Simulation summary

PBEsol predicts that Hf3Ru3As2P in P-6 has a density of states within about 0.2 eV of the Fermi level of 0.559 states/eV per atom.

WC predicts that W2IrPt in Pmm2 has a density of states within about 0.2 eV of the Fermi level of 0.487 states/eV per atom and a mean Fermi velocity of 5.242 10⁵ m/s.

PBEsol predicts that AgCuNiSn in F-43m has a density of states within about 0.2 eV of the Fermi level of 0.458 states/eV per atom and a mean Fermi velocity of 7.140 10⁵ m/s.

WC gives Pb3ZnTe4 in Cmmm (lattice fixed to that of Cd3ZnTe4) a density of states within about 0.2 eV of the Fermi level of 0.104 states/eV per atom.

PBE predicts that WRu2 in Fd-3m (lattice fixed to that of NbRu2) has a density of states within about 0.2 eV of the Fermi level of 1.403 states/eV per atom.

PW91 predicts that ordered Cd0.5Mg0.5 in P-6m2 (lattice fixed to that of CdZn) has a density of states within about 0.2 eV of the Fermi level of 0.285 states/eV per atom and a mean Fermi velocity of 11.97 10⁵ m/s.

optB88-vdW gives Li2Ga2Se3Te in R3m a density of states within about 0.2 eV of the Fermi level of 0.513 states/eV per atom.

PBE predicts that LuAg2 in I4/mmm has a density of states within about 0.2 eV of the Fermi level of 0.378 states/eV per atom and a mean Fermi velocity of 6.375 10⁵ m/s.